CsYCdSe3 (Cmcm), +3.6% shear strain between [010] and [001]
functional: DFT (LDA)
remark: doubtful
effective mass of electrons: 0.53 m₀